Computed values

Fe6SnGe (space group P4/mmm, No. 123), same cell size and shape as Fe6AlGe by PET-OMat-S (machine-learned potential) -> lowest zone-centre optic mode frequency (negative when imaginary) 111.0 cm-1
δ′-NbN (space group P63/mmc, No. 194), -0.75% [1-100] uniaxial strain by HSE06 -> lowest zone-centre optic mode frequency (negative when imaginary) 180.8 cm-1
MnAl2 (space group P6/mmm) by HSE06 (remark: not the ground state) -> lowest zone-centre optic mode frequency (negative when imaginary) -28.96 cm-1
YPd2AgGa2 (space group P-3m1, No. 164) by PET-OMat-S (machine-learned potential) -> lowest zone-centre optic mode frequency (negative when imaginary) 66.28 cm-1
Tl2Se (space group P-3m1, No. 164) by r2SCAN -> lowest zone-centre optic mode frequency (negative when imaginary) 48.21 cm-1
RuPt (space group P4/mmm), +3.6% shear strain between [100] and [001] by HSE06 -> lowest zone-centre optic mode frequency (negative when imaginary) 152.6 cm-1
Ag4NiAu (space group P4/mmm, No. 123) by PBEsol -> lowest zone-centre optic mode frequency (negative when imaginary) 54.21 cm-1
MgCu2HfTe4 (space group I-42m, No. 121) by PET-OMat-S (machine-learned potential) -> lowest zone-centre optic mode frequency (negative when imaginary) 41.22 cm-1
Na3GaP2O8 (space group C2/m, No. 12) by PBEsol -> lowest zone-centre optic mode frequency (negative when imaginary) 74.71 cm-1, average electronic part of the relative permittivity 2.797, static refractive index n(0) averaged over directions 1.672
chalcopyrite LiAlTe2 by PBEsol -> lowest zone-centre optic mode frequency (negative when imaginary) 46.26 cm-1, average κL at 300 K 4.075 W m-1 K-1, in-plane (⊥ c) lattice thermal conductivity at 300 K 3.676 W m-1 K-1, phonon thermal conductivity along the c-axis at 300 K 4.872 W m-1 K-1, orientation-averaged phonon thermal conductivity at 300 K for isotopically pure material 4.189 W m-1 K-1
Pb2SeTe (space group Pmm2, No. 25), +0.8% [010] uniaxial strain by HSE06 -> lowest zone-centre optic mode frequency (negative when imaginary) -51.14 cm-1
TaZrMo4 (space group F-43m, No. 216) by PBEsol -> lowest zone-centre optic mode frequency (negative when imaginary) 128.5 cm-1
Sr4SeTe3 (space group Cmmm, No. 65) by PBEsol -> lowest zone-centre optic mode frequency (negative when imaginary) 50.59 cm-1
ZrIn2Ga (space group I4/mmm, No. 139), at 0.5 GPa by r2SCAN -> lowest zone-centre optic mode frequency (negative when imaginary) 87.54 cm-1
Sr4CdHgAs4 (space group Cm, No. 8), +1% biaxial (001) strain at constant perpendicular cell length by PET-OMat-S (machine-learned potential) -> lowest zone-centre optic mode frequency (negative when imaginary) 42.39 cm-1
SrCu2Te2 (space group I4/mmm, No. 139), -1.2% [100] uniaxial strain by HSE12s+SOC -> lowest zone-centre optic mode frequency (negative when imaginary) 53.31 cm-1